DFT results

gas-phase protolysis IrCp(CO)2 + HI → IrI(CO)2 + CpH
functional: transition-state theory with Eckart tunneling on PBE0-D3(BJ)//ωB97X-D3(BJ)
remark: the same calculation in ωB97M-V missed its lab check on rates
log10(k_∞/cm³ molecule⁻¹ s⁻¹) at 100 °C: -26.7
log10(k_∞/cm³ molecule⁻¹ s⁻¹) at 200 °C: -24.0
log10(k_∞/cm³ molecule⁻¹ s⁻¹) at 300 °C: -22.2
log10(k_∞/cm³ molecule⁻¹ s⁻¹) at 400 °C: -20.9

the gas-phase dissociative electron attachment e⁻ + ScH(NHMe)2 → ScH(NHMe) + NHMe⁻
functional: CCSD(T)//ωB97X-D3(BJ)
remark: not checked against measurements
0 K thermochemical limit for the reaction: 3.81 eV

bare Ru(0001), reaction [C5H14NSi]* + HfCl4 → Cl* + [C5H14NSi]HfCl3* at a full inhibitor layer of (dimethylamino)trimethylsilane (bound by SiMe3(NMe2) → SiC5H14N* + ½ H2; 1.9 per nm²), 1.57 nm² cell, gas at 10 Pa
functional: transition-state theory on r2SCAN+rVV10
remark: not checked against measurements; the product can fall back, so it assumes a further step that takes 1 s; with estimated vibrations
log10 of the site-normalized net reaction rate in s⁻¹ at 150 °C, with competing channels neglected: -14.4
log10 of the site-normalized net reaction rate in s⁻¹ at 250 °C, with competing channels neglected: -14.2
log10 of the site-normalized net reaction rate in s⁻¹ at 350 °C, with competing channels neglected: -14.0

wurtzite-structure GaN with an overall cation-site Sc fraction of 25% and the dopants filling adjacent cation layers along c in turn, Ga₃₆Sc₁₂N₄₈ supercell, zero stress, monodomain
functional: DFT (PBEsol)
remark: not checked against measurements
elastic stiffness constant C11: 297 GPa
elastic stiffness constant C12: 117 GPa
elastic stiffness constant C13: 104 GPa
elastic stiffness constant C33: 304 GPa
elastic stiffness constant C44: 50 GPa

V_O near the a-Al₂O₃/a-InGaZn₄O₇ interface, site with 1 Ga, 3 In and 1 Zn neighbors in amorphous InGaZn₄O₇, 5.0 Å away from interface 2, electron chemical potential at the a-InGaZn₄O₇ VBM, with respect to O₂ molecules
functional: HISS
remark: one site in one model; not converged with the cell's size; a lower structure may be missing; not checked against measurements
defect formation energy E_f for q = +2: -2.57 eV

non-polar orthorhombic (Pbcn) HfO2 with Gd on 3.12% of the cation sites and Ta on 3.12% of the cation sites, stress-free, one quasi-random Hf30GdTaO64 cell
functional: r2SCAN meta-GGA
remark: not checked against measurements
short lattice constant of the pseudocubic cell: 4.917 Å
length of the middle pseudocubic axis: 5.228 Å
longest pseudocubic lattice parameter: 5.744 Å

gaseous MoCp(allyl)(CO), name: (allyl)(carbonyl)(cyclopentadienyl)molybdenum
functional: binary-encounter-Bethe (BEB) theory on Hartree-Fock orbitals with an ωB97M-V threshold
remark: not checked against measurements; Hartree-Fock's electronic state may differ from DFT's; a ground state's spin is unsure
total cross section for ionization by electron impact at 50 eV: 25.1 Å²
total cross section for ionization by electron impact at 70 eV: 26.6 Å²
total cross section for ionization by electron impact at 100 eV: 25.9 Å²
total cross section for ionization by electron impact at 200 eV: 20.6 Å²
total cross section for ionization by electron impact at 500 eV: 12.2 Å²
total cross section for ionization by electron impact at 1000 eV: 7.39 Å²

layered hexagonal AlN doped with 66.7 cat% Ga, held flat, 0 GPa, Ga₃₂Al₁₆N₄₈ quasirandom supercell, single configuration
functional: r2SCAN meta-GGA
lattice parameter a: 3.298 Å
unit-cell edge c: 4.545 Å

an isolated pair of neutral Ir and Pb atoms, lowest electronic state found, relative to the separate atoms
functional: scalar-relativistic LDA
remark: not checked against measurements; lacks spin-orbit coupling, which matters here
interaction energy at a separation of 2 Å: -1.670 eV
interaction energy at a separation of 2.2 Å: -4.553 eV
interaction energy at a separation of 2.4 Å: -5.259 eV

bixbyite indium oxide (#206), In-vacancy-assisted migration of In-site Fe, path: the lowest for long-range travel, charge -3
functional: DFT (PBEsol)
remark: a rival form or path lies close; not checked against measurements
migration volume (positive if pressure raises the barrier): -0.4 Å³

amorphous In-Ga oxide (In:Ga = 1:1), O atom (bonded to 1 In and 2 Ga; 3.20 Å from the defect) at an O vacancy holding two H (charge 0; as two H on metals; the missing O was bonded to 1 In and 2 Ga; nearest metals Ga at 1.9 Å, Ga at 2.0 Å, In at 2.2 Å, In at 3.2 Å and Ga at 3.2 Å)
functional: HSE06 on r2SCAN geometries
remark: such values missed their lab check; a learned potential made the glass
oxygen-17 quadrupolar coupling C_Q: 4.60 MHz

tetragonal rutile tin dioxide, Al(Sn)–F(O), charge 0, atom: O with 1 Al at 1.93 Å and 2 Sn at 2.06 to 2.07 Å, 1.9 Å from the defect
functional: PBEsol ΔSCF on r2SCAN geometries
remark: such values missed their lab check
O 1s binding energy shift with respect to the pristine bulk: -0.31 eV

a free-standing (010) film of 6 cation layers cut from monoclinic (P21/c) Hf0.5Zr0.5O2, Hf and Zr in alternate planes, with 2 × (O replaced by NH) on each face per 27 Å² cell
functional: r2SCAN+rVV10
remark: not checked against measurements
percentage change from bulk in the separation of cation layers 1 and 2 (labelled from the surface inwards, mean of upper and lower faces): -12.6 %
percentage change from bulk in the separation of cation layers 2 and 3 (labelled from the surface inwards, mean of upper and lower faces): 1.5 %
percentage change from bulk in the separation of cation layers 3 and 4 (labelled from the surface inwards, mean of upper and lower faces): -0.6 %

Ni(tmeda)Cl adsorbed on Ni-terminated δ-Ni2Si(100) (axes b < a < c), tmeda: tetramethylethylenediamine
functional: RPBE//rev-vdW-DF2
remark: the same calculation in rev-vdW-DF2 missed its lab check; some starts fell apart, so it may be short-lived
formation energy with Ni(s), CH₄(g), NH₃(g), HCl(g) and H₂(g) as reference species: 5.90 eV

free-standing HfO₂ slab (parent phase: tetragonal P42/nmc, orientation: (110), cation layers: 6), NH₃ adsorbed on both surfaces at 1 per 26 Å² each, indexed to lattice parameters 3.6, 3.6 and 5.2 Å
functional: HSE06 on r2SCAN+rVV10 geometries
remark: not checked against measurements; the film left that phase as it relaxed, and what it became depends on the search; sensitive to the arrangement of H
magnitude of the vacuum potential step across the slab: 0.00 eV

reaction CF₃CH₂I(g) → CF₃CHI(g) + H(g), parent molecule: 1,1,1-trifluoro-2-iodoethane
functional: PBE0-D3(BJ)//ωB97X-D3(BJ)
remark: not checked against measurements
D_0: 4.09 eV